First-principles data

Formula & Symmetry & Case & Method & Remark & Result \\
\hline
hydroxylated hexagonal La2O3(0001), with 10.0 OH per nm² & - & surface O atom (bonded to H and 2 La, and to Ta of the adsorbate; donating an H bond to O; level with the adsorbate-free surface's top heavy atom) beside the adsorbed product of the step O-H* + Ta(NtBu)(NEt2)3 → O-Ta(NtBu)(NEt2)2* + HNEt2, coverage 0.83 per nm² & r2SCAN+rVV10 & one of several forms of this termination; the surface is metastable, as it has a lower form; the product may have lower forms & bond length O-H 0.96 Å; shortest bond length O-La 2.54 Å; longest bond length O-La 2.58 Å; bond length O-Ta (to the adsorbate) 2.23 Å; hydrogen-bond length from H to its acceptor (donated to O) 2.29 Å \\
amorphous InGaZnO_x (In/Ga/Zn molar ratio 1/4/1) & - & O atom (bonded to 2 In, 1 Ga and 1 Zn; 3.42 Å from the defect) at an O vacancy (charge 0; the missing O was bonded to 2 Ga; nearest metals Ga at 1.7 Å, Ga at 1.7 Å, Zn at 2.7 Å, Ga at 2.9 Å and Zn at 3.1 Å) & HSE06 on r2SCAN geometries & such values missed their lab check; a learned potential made the glass & quadrupole coupling C_Q of ¹⁷O -3.43 MHz \\
gallium zinc oxide (amorphous, 1 Ga per 1 Zn) & - & Zn atom (neighbours O at 1.91, 2.00 and 2.12 Å; H at 1.58 Å; nearest metal Zn at 2.92 Å; 1.58 Å from the defect) at an O vacancy with one H 2.2 Å away (charge -1; as H on metal; the missing O was bonded to 1 Ga and 3 Zn; the metals nearest to the vacant site are Zn at 1.5 Å, Zn at 1.9 Å, Zn at 2.1 Å, Ga at 2.3 Å and Ga at 3.4 Å) & HSE06 on r2SCAN geometries & such values missed their lab check; a learned potential made the glass; the structure isn't a minimum in HSE06; metals trap two of the electrons & quadrupole coupling C_Q of ⁶⁷Zn 28.0 MHz; field-gradient asymmetry η 0.79 \\
interstitial Ga near the interface of amorphous Al2O3 on amorphous InGa3Zn2O8 & - & 5.2 Å into the amorphous Al2O3 from interface 2, bonded to 4 O at charge +3, bonded to 1 O at charge +1 & r²SCAN & one site in one model; one charge is only metastable; the same calculation in HSE06 missed its lab check & transition level above valence band of amorphous InGa3Zn2O8 (+3/+2) 2.62 eV; transition level above valence band of amorphous InGa3Zn2O8 (+3/+1) 2.40 eV; transition level above valence band of amorphous InGa3Zn2O8 (+2/+1) 2.19 eV \\
fluorine substituting for oxygen in amorphous InGaZnO$_4$ with a low density of 5.24 g/cm³ & - & O site originally coordinated by two Ga at 1.84 and 1.84 Å and one Zn at 2.04 Å & r²SCAN & a learned potential made the glass; not checked against measurements; one site in one model & Fermi level, counted upwards from the conduction band minimum, at which the ion takes two electrons and parts into a neutral O vacancy and a distant ion (charge +1) 0.37 eV \\
2H-molybdenum ditelluride & - & substitutional Ge impurity at the Mo site & r2SCAN+rVV10 with HSE06 band edges & a charge may not be stable & highest stable charge 2 e; lowest stable charge -2 e \\
amorphous InGaZnO_x (In/Ga/Zn molar ratio 2/1/1) & - & O atom (bonded to 1 In, 2 Ga and 1 Zn; 3.50 Å from the defect) at interstitial H (charge -1; as a hydroxyl; nearest metals In at 2.4 Å, Ga at 2.5 Å, In at 2.8 Å, In at 2.8 Å and In at 3.2 Å) & r²SCAN & not checked against measurements; a learned potential made the glass; it may ionize in a larger cell; metals trap two of the electrons, and in HSE06 such forms are almost never as stable as charge +1; includes a lasting rearrangement of the glass; without the cell's charged background, about 0.2 eV higher per unit of positive charge; with the core hole its sign may differ & initial-state O 1s binding-energy shift (relative to its element's mean in the defect-free film) 0.34 eV; initial-state O 1s binding-energy shift (relative to the same atom without the defect) -0.27 eV \\
amorphous SiO$_2$ with a surface Si-CH$_3$ density of 4.1 nm⁻² & - & surface O atom (bonded to Si, and to N of the adsorbate; 1.6 Å below the adsorbate-free surface's top heavy atom) beside adsorbed atomic N, coverage 0.69 × 10¹⁴ cm⁻² & r2SCAN ΔSCF on r2SCAN+rVV10 geometries & its lab check passed, but had no case like this; one small patch, and a learned potential made the glass; at best metastable, as a reacted form is lower; a bond of the surface opens & core-level O 1s binding energy (from the vacuum level of the adsorbate-free surface, calibrated to one measured line) 537.98 eV; core-level O 1s binding-energy shift (relative to the substrate's own line) 0.64 eV; initial-state part of the O 1s shift (relative to the substrate's own line) 1.10 eV; final-state (screening) part of the O 1s shift (relative to the substrate's own line) -0.46 eV \\
m-hafnia & - & substitutional C impurity at the Hf site, relaxed off-site C, interstitial–vacancy-like configuration, defect charge -4 & PBEsol (partly with r2SCAN force constants) + T-matrix & not checked against measurements; the defect's scattering is probably a little low; a charged defect's resonance can depend on the cell's size; the host's anharmonic force constants fit less well than usual & lowest resonant phonon-scattering frequency (sharp or broad, from the scattering phase shifts) 3.0 THz \\
amorphous Si$_2$N$_2$O with NH$_2$ (1.7 nm⁻²), OH (3.4 nm⁻²) and NH (3.4 nm⁻²), after adsorption of HCl at 5.1 nm⁻² & - & cell area 1.18 nm² & r2SCAN+rVV10 & a rebuilt layer, which a real surface needn't reach; one patch of a glass that a learned potential made; the starting surface has a lower form & highest occupied level of the slab's upper half (relative to vacuum) -6.79 eV; lowest unoccupied level of the slab's upper half (relative to vacuum) -1.79 eV \\
V_O near the interface of orthorhombic Hf$_{0.5}$Zr$_{0.5}$O$_2$ with its (100) face on amorphous Al$_2$O$_3$ & - & 5.9 Å into the orthorhombic Hf0.5Zr0.5O2 from interface 1, total charge 0, reaction: among the atoms of the O vacancy + H2, a step that breaks Zr-H and Hf-H and forms Hf-H & HSE06 & one path at one site in one model; a more direct path may be much lower; a doubtful saddle; no saddle lies above both ends; not checked against measurements & energy of the transition state relative to the neutral site alone and H2 in the gas -0.26 eV \\
grain boundary diffusion of B along the Σ7 (321)[-111] symmetric tilt boundary in fcc Rh & - & - & GGA-PBEsol & the same calculation in r2SCAN missed its lab check & segregation energy from its most stable site in bulk Rh (negative if bound) -1.30 eV \\
intergranular diffusion of S along the Σ5 (310)[001] symmetrical tilt boundary in fcc Au & - & - & RPBE & the same calculation in r2SCAN missed its lab check & energy of the substitutional S above the most stable state of S there 0.00 eV; energy of the pair of substitutional S and a vacancy on Au sites above the most stable state of S there 0.01 eV; energy of the S interstitial or interstitialcy above the most stable state of S there 0.35 eV \\
rhombohedral BTO & R3m & substitutional vanadium impurity at the Ti site & r²SCAN & - & distance from the V atom to its nearest neighbour, O (charge -2) 2.09 Å; displacement of the V atom from the lattice site (charge -2) 0.14 Å \\
clean (010) face of beta-Ga$_2$O$_3$ & - & etch step CH3F(g) → CH3 (on 1 O) + F (on 2 Ga), with the surface's Ga-O parted (CH3F breaking its C-F bond), in-plane cell area of 1.37 nm² & r2SCAN+rVV10 & not checked against measurements; the surface is metastable, as it has a lower form & adsorption energy before reaction (negative if bound) -0.89 eV; reaction energy (from the separated reactants to the product) -2.11 eV \\
the reaction Mo(CH2CHCH2)Cp(CO)2* + O* → Mo(CH2CHCH2)(CO)2* + cyclo[CH(O)CHCHCHCH]* on Mo(321) & - & - & harmonic transition-state theory on rev-vdW-DF2 & this method missed its lab check on barriers; the barrier may be far too high, as the path may not begin at the reactant's lowest pose; only an estimate, as no saddle converged & log10 of the backward rate constant in s⁻¹ (300 °C, per site at unit coverages) -4.0 \\